Computed values

- Pb₃Zn₂S₂Te₃(010) (No. 8), 8.2 Å thick layer: PBEsol ionization energy 4.91 eV
- Rb2CuTaSe4 (Fddd), (010) surface, 13.8 Å film: PBEsol ionization energy 4.40 eV
- In₂Al₃Sb₅(100) (No. 119), 8.9 Å thick layer: PBEsol ionization energy 4.73 eV
- Sr₂ZnPBi(010) (No. 11), 4.5 Å thick layer: r²SCAN+SOC ionization energy 4.02 eV
- RbSnCl3 (P21/m), (100) surface, 11.0 Å film: PBEsol+D3 ionization energy 5.81 eV
- Pb3Sn3S2Se4 (P-3m1), (10-10) surface, 3.6 Å film: r²SCAN ionization energy 4.71 eV
- PbSbO₂I(100) (No. 63), 11.5 Å thick layer: HSE06 ionization energy 6.71 eV
- Pb₄SnS₄Te(112̄0) (No. 160), 6.3 Å thick layer: PBEsol ionization energy 4.44 eV
- In₄PAsSb₂(112̄0) (No. 156), 11.0 Å thick layer: r²SCAN ionization energy 4.96 eV
- KMoPO₅Cl(100) (No. 129), 9.7 Å thick layer: PBEsol ionization energy 5.02 eV
- Ge₂PtSe₂Te₂, nanosheet: HSE06 ionization energy 5.87 eV
- Sr₃Cr₂O₈(100) (No. 5), 4.3 Å thick layer: HSE06 ionization energy 4.54 eV